Simulation summary

polar orthorhombic (Pca21) HfO₂ with Ba on 6.25% of the cation sites and compensating vacancies on 3.12% of the O sites, clamped to the polar phase's (001) plane at 0% biaxial strain, in its own lowest orientation, one quasi-random Hf30Ba2O62 cell by r2SCAN+rVV10 -> mean Ba charge state from Bader partitioning, positive for electron loss 1.53 e, mean Hf charge state from Bader partitioning, positive for electron loss 2.72 e, mean O charge state from Bader partitioning, positive for electron loss -1.36 e